Computed values

[RPBE//rev-vdW-DF2] the reaction Cu(acac)2* → Cu(CH3C(O)CHC(CH2)O)(acac)* + H* on Al-terminated θ-CuAl2(001) precovered with 15.9 Al per nm², 1.83 nm² cell, acac: acetylacetonate (remark: the clean surface was searched harder than the layer): coverage-induced shift of the transition-state energy from its clean-surface value, both relative to the gas phase = 0.28 eV
[HSE06 hybrid DFT] monoclinic hafnia, carbon–silicon defect pair (C_{O}–Si_{Hf}), charge +1, spin 1/2, on the O site with 4 Hf at a mean 2.20 Å, about C1 symmetry, nucleus: O with 3 Hf at 2.06 to 2.14 Å, 2.7 Å from the atom with the most spin (remark: this charge is never the stable one): ¹⁷O Fermi contact term = -16.6 MHz, A_dip(¹⁷O) (A∥ = A_iso + 2A_dip) = -3.88 MHz, ¹⁷O quadrupole coupling constant = -1.04 MHz, asymmetry of the EFG tensor = 0.80, N↑ − N↓ in the atom's Voronoi cell = 0.026 electrons, s-orbital spin population in the atom's PAW sphere = 0.002 electrons
[r2SCAN+rVV10] (101) surface of α-cristobalite SiO2 with a single-silanol density of 4.9 nm⁻², C atom (in C2H7HfO3Zn; bonded to 3 H and C) of the adsorbed product of the step Hf-O-H* + ZnEt2 → Hf-O-ZnEt* + C2H6 (earlier: HfCl4 binds at O-H and loses Cl as HCl, then H2O replaces the grafted group's Cl with OH, releasing HCl (three times)), at a coverage of 0.61/nm² (remark: the product may have lower forms): smallest bond length d(C–H) = 1.09 angstrom, longest C-H bond distance = 1.10 angstrom, length of the C–C bond = 1.53 angstrom, height z (z = 0 at the top heavy atom of the adsorbate-free surface) = 1.6 angstrom
[r2SCAN meta-GGA] cubic boron nitride, tin substituting for boron: shortest Sn–N bond length, q = +1 = 1.88 angstrom, Sn off-site displacement, q = +1 = 0.01 angstrom
[LAK on r2SCAN geometries] InGaZnO4 with an amorphous structure, O atom (bonded to 4 In; 3.51 Å from the defect) at interstitial H (charge -1; as a hydroxyl; nearest metals Ga at 2.2 Å, Zn at 2.4 Å, Ga at 2.4 Å, In at 2.9 Å and Ga at 3.0 Å) (remark: such values missed their lab check; a learned potential made the glass; metals trap two of the electrons, and in HSE06 such forms are almost never as stable as charge +1; includes a lasting rearrangement of the glass): oxygen-17 quadrupolar coupling C_Q = -1.83 MHz
[PBEsol + non-self-consistent spin-orbit coupling on rescaled r2SCAN geometries] TaN in P-6m2, free-standing 1.27 nm thick (10-10) film, 10 atomic layers, unlike faces with the top one Ta-terminated (remark: a slightly lower magnetic state may exist): density of states at the Fermi level = 0.365 states/(eV atom)
[DFT (PBEsol)] tetragonal hafnium silicate (HfSiO4) in I4_1/amd, phosphorus at an interstitial site, in the energetically most favorable arrangement on its migration route (remark: not checked against measurements): lowest eigenvalue of the elastic dipole tensor in charge state -1, with the Fermi level at the VBM (positive for lattice expansion) = 9.0 eV, P2 (principal elastic dipole components ordered P1 ≤ P2 ≤ P3, positive = expansive), q = -1, EF = E_VBM = 19.4 eV, highest elastic dipole principal value for the defect with charge -1, Fermi level at the top of the valence band (expansion positive) = 33.0 eV
[PBEsol ΔSCF on r2SCAN+rVV10 geometries] gaseous sulfuryl chloride (SO2Cl2), O atom (bonded to S; one of 2 alike), gas phase, single molecule: oxygen 1s ionisation energy referred to the vacuum level and calibrated against one measured line = 539.55 eV, ΔBE(O 1s) vs. gas-phase H2O (reference O bonded to 2 H) = -0.35 eV
[DFT (PBEsol)] monoclinic P21/c HfO2 doped with 6.25% Si on the cation sites, fully relaxed, single Hf30Si2O64 SQS (remark: not checked against measurements): energy difference from the polar Pca2_1 phase, E − E(Pca2_1) = -53.2 meV per formula unit
[rev-vdW-DF2] bare Au(111) surface, ordered monolayer of the carboxylic acid C5H10O2 (R-COOH → RCOO* + ½ H2, R = butyl), coverage 3.92 molecules nm⁻², 2 per surface cell (remark: this kind of calculation missed its lab check; without the herringbone reconstruction): SAM thickness (uncoated surface's top atom to molecules' top atom, H atoms excluded) = 5.8 angstrom
[r2SCAN+rVV10] Si(111) with a single chlorine atom chemisorbed on each first-layer silicon atom, etch step (*Si)3SiCl + MeOH(g) → (*Si)3Si(OCH3) + HCl(g) (MeOH replacing Cl), simulation cell of 1.15 nm²: newly formed Si–O bond distance in the product state = 1.63 angstrom
[HSE06 hybrid DFT] dangling bond on a Ge atom back-bonded to two Ge and one Si, near the interface between SiO2 and unstrained Si0.25Ge0.75(001), within Si0.25Ge0.75, 0.5 Å from interface no. 2 (remark: one site in one model; this method failed its lab check on Si and SiC): effective correlation energy U_eff at charge state 0 = 0.74 eV
[HSE06-D3(BJ)//r2SCAN+rVV10] amorphous Si3N4 with 4.3 NH2 and 4.3 NH per nm², reaction Ru(tmm)(CO)3 → Ru(tmm)(CO)2* + CO (Ru(tmm)(CO)3 = tricarbonyl(trimethylenemethane)ruthenium) at a full inhibitor layer of dichlorodimethylsilane (bound by SiMe2Cl2 + H* → SiC2H6Cl* + HCl; 2.6 per nm²), less one molecule per cell,, 1.16 nm² cell (remark: not checked against measurements; an unconfirmed saddle; its edge-sharing tetrahedra may be unusually reactive; one patch of a glass that a learned potential made; the slab has a lower form): TS energy relative to separated reactants = 1.24 eV, ΔE‡ (from the adsorbed state) = 1.86 eV, ΔETS, inhibited minus uninhibited surface, each at its best site = 0.40 eV
[CCSD(T)//ωB97X-D3(BJ)] the gas-phase dissociative ionization e⁻ + OPh → Ph + O⁺ + 2 e⁻, parent molecule: phenoxyl radical (remark: not checked against measurements): thermodynamic threshold energy at 0 K = 18.84 eV
[r2SCAN meta-GGA] 4H-silicon carbide in P6_3mc, chlorine–silicon defect pair (Cl_{C}–Si_{C}), polytype 4H, total charge Q = +1, local symmetry Cs (remark: the structure may be metastable in r2SCAN): ⟨d(Si–Si)⟩ over 4 Si neighbors of the defect Si = 2.141 angstrom, total magnetic moment (spin contribution) = 0 Bohr magnetons
[optB88-vdW//r2SCAN+rVV10] clean p(2×2)-reconstructed Ge(100) surface with asymmetric dimers, methylsilane adsorbed, A = 1.28 nm² per cell (remark: not checked against measurements): molecular ΔE_ads (negative for binding) = -0.48 eV
[r2SCAN on HSE06 geometries] wurtzite zinc oxide in P6_3mc, arsenic substituting for oxygen, charge +1, spin 1, about C1 symmetry, nucleus: O with 4 Zn at 1.92 to 1.99 Å, 3.31 Å from the atom with the most spin (remark: in a test radical the isotropic part was over 25% off the all-electron value): ¹⁷O Fermi contact term = -8.59 MHz, A_dip(¹⁷O) (A∥ = A_iso + 2A_dip) = -4.51 MHz
[ωB97M-V/SMD//B3LYP-D4 with no outer waters] dication [MnCl(H2O)5]²⁺ in water, six-coordinate octahedral, quintet spin state: IAO charge on Mn = 1.67 e, chlorine ligand partial charge from intrinsic atomic orbital analysis = -0.47 e, mean q_IAO per H₂O ligand = 0.16 e, highest IAO charge on any H atom = 0.458 e, net spin population (α − β) on Mn = 3.93
[optB88-vdW//r2SCAN+rVV10] model native oxide of Cu: Cu2O(100), bridging OH coverage 5.6 per nm², reaction O-H* + MoF6 → O-MoF5* + HF, A = 1.43 nm² per cell (remark: not checked against measurements): energy change of reaction from isolated reactants to adsorbed products = -1.78 eV
[r2SCAN+rVV10] amorphous hydrogenated silicon carbonitride (a-SiCN:H) containing 39 at.% hydrogen (Si36N22C28H54 model), one Ne atom, at the bottleneck of one simulation cell, in a ring of 13 Si, 10 C and 3 N atoms, centered 2 Å from the nearest atom of the unperturbed glass, shortest contact Ne–H 2.12 Å (remark: not checked against measurements; the glass is a bond-switching model): gas permeation barrier, taken as the maximum insertion energy along the easiest path through the glass with respect to the free gas = 0.15 eV, activation energy for diffusion, from the most stable site to the top of the easiest path through the glass = 0.29 eV, permeation-barrier zero-point correction ΔE_ZPE = 0.02 eV
[rev-vdW-DF2] adsorbed RuO on Ru(10-11): q_ads (Bader) = -0.58 e, adsorption-induced work function shift Δφ for a surface area of 0.93 nm² per adsorbate = -0.14 eV, upper end of the adsorbate's harmonic vibrational spectrum = 535 cm^-1
[B2GP-PLYP-D3(BJ)//ωB97X-D3(BJ)] gaseous Ni(CNMe), name: (methyl isocyanide)nickel (remark: not checked against measurements): adiabatic IE = 7.09 eV
[r2SCAN+rVV10 with HSE06 band edges] cubic aluminum antimonide (AlSb) in F-43m, iron at an interstitial site (remark: a lower state may be missing): no-phonon line energy for hole trapping by the defect in charge state 0 = 0.94 eV, lattice relaxation energy for hole capture by the 0 charge state = 0.17 eV, average phonon energy for hole capture in charge state 0 = 33 meV, lower-bound estimate of the Huang–Rhys parameter S for hole trapping in charge state 0 = 5.3, classical barrier height Eb for nonradiative h⁺ capture at q = 0 = 0.86 eV, 300 K emission peak width (FWHM) for capture of a VBM hole by the 0 charge state = 0.24 eV
[rev-vdW-DF2 on r2SCAN+rVV10 geometries] single Al atom on suspended single-layer 1H-WSe2 with one V_Se in the top face (remark: not checked against measurements; assumes that the spin changes freely): through-layer migration barrier for an atom landing on the upper face, relative to its landing site = 3.17 eV, ΔE‡ for upward passage through the sheet, relative to the landing site on the lower face = 2.31 eV